## InGaZnO4 in the amorphous state, O atom (bonded to 1 In and 2 Ga; 3.39 Å from the defect) at an O vacancy holding two H (charge +2; as one H on metal and a hydroxyl; the missing O was bonded to 3 In and 1 Zn; nearest metals Zn at 1.7 Å, In at 2.2 Å, In at 2.3 Å, In at 2.5 Å and Zn at 3.0 Å)
LAK on r²SCAN geometries results
remark: such values missed their lab check; a learned potential made the glass
C_Q(¹⁷O): 4.36 MHz